Simulation summary

Within LDA, orthorhombic Bi2MgSr2 (Cmc21, #36) is found to have a CBM effective mass of 0.05 m_e.
Within r2SCAN, a (100)-oriented surface of tetragonal In5AsSb4 (I-4, #82) (15.2 Å thick layer) is found to have an IP of 4.5 eV.
Within HSE06, a lead substitutional on molybdenum (Pb(Mo)) in monoclinic Al5Mo (C2/c, #15) (on 1 of 6 sublattice sites) is found to have a DOS within ~0.4 eV of EF of 0.301 states/eV per atom.
A (010)-oriented surface of monoclinic Zn3HgTe4 (Cm, #8) (6.5 Å thick layer) was studied in PBEsol+D3(BJ) (remark: doubtful: it includes the strain energy of another functional's geometry), where its surface energy σ equals 0.6 J m⁻².
A (11-20)-oriented surface of trigonal Zn3MgSe3Te (P3m1, #156) (6.2 Å thick layer) was studied in r2SCAN, where its EA equals 3.2 eV.
orthorhombic TiZr3Hf4 (Pmn21, #31) was studied in HSE06, where its DOS within ~0.4 eV of EF equals 0.649 states/eV per atom.
rhombohedral Fe3MoHf2 (R-3m, #166) was studied in HSE06 (remark: not the ground state), where its DOS within ~0.4 eV of EF equals 0.417 states/eV per atom, its DOS spin polarization near EF equals 31.90 % and its largest local magnetic moment (spin contribution) equals 2.917 μB.
Within HSE06, RbLiPdF6 (P312) is found to have a computed widest gap in the density of states around EF of 4.740 eV and a computed energy gap between occupied and unoccupied states of 4.740 eV.
Within BEEF-vdW, rhombohedral Ga4Rh2IrSr (R-3m, #166) is found to have a DOS within ~0.4 eV of EF of 0.400 states/eV per atom.
Cu10Zn8InSn (I4/mmm) was studied in MACE-MPA-0 (machine-learned potential), where its highest Γ-point phonon frequency of the simulation cell equals 201.0 cm-1.
Within LDA, a (100)-oriented surface of tetragonal NbTa2Si2 (P4/mbm, #127) (10.0 Å thick layer) is found to have an electron work function of 4.4 eV.
Within HSE06, a (100)-oriented surface of tetragonal Ni2SrP2 (I4/mmm, #139) (7.8 Å thick layer) is found to have an electron work function of 3.5 eV.
Within AM05, Pb substituting for Bi in MoBiF6 (R-3) (1 in 4) is found to have a M_tot per cell of 11 μB and a largest local magnetic moment (spin contribution) of 2.528 μB.
Within r2SCAN+rVV10, a (100)-oriented surface of tetragonal NiRb2Cl5 (I4mm, #107) (10.5 Å thick layer) is found to have an IP of 6.8 eV.
An arsenic substitutional on silicon (As(Si)) (site 5 of 6) in triclinic Sn2Ge2Si3 (P1, #1) (on 1 of 12 sublattice sites) was studied in GAM (remark: doubtful: it includes the strain energy of another functional's geometry), where its substitutional energy equals 0.3 eV.
Within PBEsol, PdPtNi2Ge2 (P21/m) is found to have a DOS within ~0.4 eV of EF of 0.246 states/eV per atom.
Within SevenNet-l3i5 (machine-learned potential), a (110)-oriented surface of tetragonal ZnAgSr2 (P4/mmm, #123) (8.2 Å thick layer) is found to have a surface energy σ of 0.3 J m⁻².
Within LDA, hexagonal RhLa2Si3 (P6/mmm, #191) is found to have a DOS within ~0.4 eV of EF of 0.486 states/eV per atom.
Ga substituting for Ge (5-fold site) in Ni2ZrGe2 (P4/nmm) (1 in 16) was studied in r2SCAN+SOC, where its DOS within ~0.4 eV of EF equals 0.511 states/eV per atom.
A cadmium substitutional on lithium (Cd(Li)) in rhombohedral MgLiH3 (R-3, #148) (on 1 of 8 sublattice sites) was studied in SevenNet-l3i5 (machine-learned potential), where its substitutional energy equals 1.9 eV.
A phosphorus substitutional on selenium (P(Se)) (3-fold site) in tetragonal InCo4Se8 (I-4m2, #119) (on 1 of 16 sublattice sites) was studied in HSE06, where its DOS within ~0.4 eV of EF equals 0.213 states/eV per atom.
Within BEEF-vdW, monoclinic Ta2CaNaN4 (P2/m, #10) is found to have a DOS within ~0.4 eV of EF of 0.258 states/eV per atom.
Within r2SCAN, monoclinic In2Mg4LiNaSe8 (Pm, #6) is found to have a ρ of 3.772 g/cm³, a mean distance to the closest neighbouring atom of 2.561 angstrom, an a of 7.383 angstrom, a lattice parameter b of 8.483 angstrom, a unit cell dimension c of 7.397 angstrom and a conventional unit cell angle β of 110.0 deg.
Within r2SCAN, cubic AlCoMnTa (F-43m, #216) is found to have an a of 5.898 angstrom, a ρ of 10.42 g/cm³, a mean distance to the closest neighbouring atom of 2.554 angstrom and an average nearest-neighbor distance around Al (CN = 8) of 2.554 angstrom.
Within AM05, rhombohedral CoRuVSi3 (R3m, #160) is found to have a DOS within ~0.4 eV of EF of 0.616 states/eV per atom.
A palladium substitutional on gold (Pd(Au)) in tetragonal Au2LaGe2 (I4/mmm, #139) (on 1 of 10 sublattice sites) was studied in r2SCAN, where its a equals 4.456 angstrom, its unit cell dimension c equals 10.46 angstrom, its average distance from the dopant site to its 4 nearest neighbors equals 2.559 angstrom and its relative change in mean atomic volume equals -0.730 %.
A platinum substitutional on silicon (Pt(Si)) (6-fold site) in benitoite-type BaSi4O9 (on 1 of 8 sublattice sites) was studied in TASK, where its computed widest gap in the density of states around EF equals 3.671 eV and its computed energy gap between occupied and unoccupied states equals 3.671 eV.
Within r2SCAN, the (100) surface of Mg2Sn2GeO8 (C2/m) (5.0 Å film) is found to have an IP of 7.4 eV.
A neutral vacancy on the magnesium sublattice (V(Mg)) (site 1 of 3) in monoclinic BiRh6Mg5 (C2/m, #12) (relative to the pure elements, supercell of 36 atoms) was studied in HSE06 (remark: doubtful: it includes the strain energy of another functional's geometry), where its defect formation energy equals 3.6 eV.
FeCo3B4 (Cmc21) was studied in r2SCAN (remark: doubtful: it includes the strain energy of another functional's geometry), where its energy of mixing ΔE_mix (reference states: FeB and CoB, both in space group Pnma) equals 33.05 meV/atom.
An iridium substitutional on silicon (Ir(Si)) in β-cristobalite SiO2 (I-42d, #122) (doped with 6.25% iridium) was studied in r2SCAN, where its M_tot per cell equals 3 μB and its largest local magnetic moment (spin contribution) equals 1.456 μB.
Within PBEsol, Hf2Ta3Nb2C7 (R-3m) is found to have a ΔHf of -0.8 eV atom⁻¹.